NaGdGeO4 (Pnma, No. 62) by PBE0 => calculated energy band gap 6.2 eV
ordered CuAlTe1.5S0.5 (C2, No. 5) by an optimally tuned hybrid with spin-orbit coupling => calculated energy band gap 2.3 eV